Simulation summary

Calculations on a Ga atom (bonded to 5 O; 3.45 Å from the defect) at an O vacancy holding two H (charge +2; as one H on metal and a hydroxyl; the missing O was bonded to 3 Ga; nearest metals Ga at 1.8 Å, Ga at 1.9 Å, Ga at 2.4 Å, Ga at 3.1 Å and Ga at 3.5 Å) in a-Ga₂O₃ with r2SCAN meta-GGA (remark: not checked against measurements; a learned potential made the glass; without the cell's charged background, about 0.2 eV higher per unit of positive charge; with the core hole its sign may differ) yield an initial-state Ga 1s core-level binding energy shift relative to the Ga average in the defect-free film of 0.04 eV and an initial-state Ga 1s core-level shift (CLS) from the same atom's binding energy in the pristine structure of 0.16 eV.
With TASK, we obtain for interstitial H near the SiO₂/Si(111) interface (interface 2, 9.0 Å deep in Si, 2 bonded Si neighbours when charged +1, 1 when charged -1) (remark: one site in one model; shallow levels aren't counted) a charge state of lowest formation energy with EF at the silicon valence band edge of 1 e and a stable charge state at the Si CBM of -1 e.
Calculations on the reaction Al(N(CH3)2)3* + RhCl(PF3)2* → Al(N(CH3)2)3Cl* + Rh(PF3)2* on Al/Rh-terminated RhAl(110) with harmonic transition-state theory on rev-vdW-DF2 (remark: this method missed its lab check on barriers; the saddle is only one stage's, and another may be higher; a much lower path may exist; DFT didn't follow the whole path) yield a log10 of the forward rate constant in s⁻¹ at 200 °C, per site at unit coverages of -11.8, a log10 of the forward rate constant in s⁻¹ at 300 °C, per site at unit coverages of -7.8, a log10 of the forward rate constant in s⁻¹ at 400 °C, per site at unit coverages of -4.9 and a 300 °C reverse rate constant per site at unit coverages, log10(k/s⁻¹) of -11.1.
Calculations on the ligand redistribution Co(CH₂CHCH₂)(CO)₃(g) + AlH₃(g) → CoH(CO)₃(g) + AlH₂(CH₂CHCH₂)(g) with PBE0-D3(BJ)//ωB97X-D3(BJ) (remark: not checked against measurements; the saddle lies below the separated products) yield a ΔH‡(298 K) relative to separated reactants on the singlet surface of 36.1 kJ/mol.
Calculations on molecular O₂ trapped interstitially in an amorphous In/Ga/Zn oxide, In:Ga:Zn = 1:1:2 (at a site beside a void where it rests at charge 0 as a triplet O2 molecule, with O bonded to no metal, and O bonded to Zn at 2.36 Å, Zn at 2.44 Å) with HSE06 (relaxed in HSE06) (remark: a learned potential made the glass; not checked against measurements, and a related check on crystals missed; one site in one model) yield a correlation energy U including structural relaxation of -0.09 eV.
With ωB97M-V/C-PCM//B3LYP-D4, we obtain for the scission of the Si-N bond of Si(OH)₃-NHSiH₃ (a Si3N4 model cluster) by OH⁻ in aqueous solution (associative pathway, 3 additional explicit waters, etchant concentration 1 mol/L) (remark: this method missed its lab check) a ΔG of the product complex vs. separated reactants (25 °C) of -36.7 kJ/mol.
Calculations on an isolated neutral Ne–Fe atom pair (lowest-energy electronic solution found) with scalar-relativistic r2SCAN yield a HOMO energy at 1 Å of -3.86 eV, a HOMO energy at 1.1 Å of -3.11 eV, a HOMO energy at 1.2 Å of -3.05 eV, a HOMO energy at 1.3 Å of -3.62 eV, a HOMO energy at 1.4 Å of -3.93 eV and a HOMO energy at 1.5 Å of -4.16 eV.
Calculations on coherently strained Al on Ag(110) with DFT (PBEsol) (remark: the same calculation in r2SCAN+rVV10 missed its lab check on wetting) yield a ΔE per atom for adding monolayer 1 from unstrained bulk metal (< 0 for wetting) of -0.23 eV, a layer-resolved formation energy per atom, ML 2, relative to unstrained bulk metal of 0.03 eV, a layer-resolved formation energy per atom, ML 3, relative to unstrained bulk metal of -0.11 eV, an areal energy cost of depositing the first monolayer from the bulk metal (negative if favorable) of -0.32 J/m2, a cohesive energy per atom of the first monolayer on the substrate, including film–substrate bonding, vs. free atoms (positive = bound) of 4.04 eV and a burial energy per atom of the first monolayer, below the substrate's top layer of -0.06 eV.
Calculations on gaseous RhHCl2 with PBE0-D3(BJ) (remark: a ground state's spin is unsure) yield an energy of the singlet state above the triplet state of 19.3 kJ/mol.
With DFT (PBEsol), we obtain for L12 Cu₃Au (remark: not checked against measurements) a squared Drude plasma energy of 52.2 eV².
With r2SCAN meta-GGA, we obtain for a F interstitial in cubic BN [F4̄3m, cubic] (in the most stable geometry along its diffusion pathway) (remark: depends on the cell's size; not checked against measurements) a trace of the relaxation volume tensor for q = +1, EF at the VBM of 10.6 Å³ and a relaxation volume of the defect with charge +1, electron chemical potential at the CBM of 11.2 Å³.
With transition-state theory on rev-vdW-DF2//r2SCAN+rVV10, we obtain for bis(acetylacetonato)dioxomolybdenum adsorbed on clean Mo(110) surface (cell footprint 1.54 nm², gas pressure set to 10 Pa) (remark: this method missed its lab check on desorption; the adsorbed molecule has a nearly broken bond) a log10 θ_mol,eq (fractional, non-reactive) at 250 °C of 0.0.